Simulation summary

Task: estimate the r2SCAN meta-GGA result for a single F atom inserted into amorphous Ti37Al27C36 (in one cell, at the highest saddle of the easiest endless path, with nearby atoms Al 1.80, Al 1.81, Al 2.67 Å away) (remark: a learned potential made the glass).
Answer: imaginary vibrational frequency of F in the fixed host (lowest of three modes) 101 cm⁻¹, F local vibrational mode (LVM) frequency (middle of three, fixed host) 236 cm-1 and highest of the three local vibrational mode (LVM) frequencies of F in the frozen host 498 cm-1

Q: What does r2SCAN meta-GGA give for a single F atom inserted into amorphous Mo2C (in one cell, at the highest saddle of the easiest endless path, with nearby atoms Mo 2.04, Mo 2.12, Mo 2.28, C 2.30, Mo 2.50, Mo 2.58 Å away) (remark: a learned potential made the glass)?
A: The imaginary vibrational frequency of F in the fixed host (lowest of three modes) is 115 cm⁻¹, the F local vibrational mode (LVM) frequency (middle of three, fixed host) is 331 cm-1 and the highest of the three local vibrational mode (LVM) frequencies of F in the frozen host is 557 cm-1.

Q: What does rev-vdW-DF2 give for atomic F on the Si-terminated tetragonal MoSi2(112) surface (the most weakly bound atom of an adsorbed layer of 4.8 F atoms/nm² (4 per cell), with the others left on the surface, most stable site)?
A: The imaginary vibrational frequency of F in the fixed host (lowest of three modes) is 50 cm⁻¹, the median of the three fluorine vibration frequencies in the rigid-lattice approximation is 126 cm-1 and the largest of the three fluorine vibration frequencies in the rigid-lattice approximation is 621 cm-1.

Task: estimate the rev-vdW-DF2 result for atomic F on the Al/Ir-terminated IrAl(110) surface (2.0 F atoms/nm², most stable site) (remark: has an imaginary mode, so a lower structure may lie near).
Answer: imaginary vibrational frequency of F in the fixed host (lowest of three modes) 108 cm⁻¹, median of the three fluorine vibration frequencies in the rigid-lattice approximation 34 cm-1 and largest of the three fluorine vibration frequencies in the rigid-lattice approximation 564 cm-1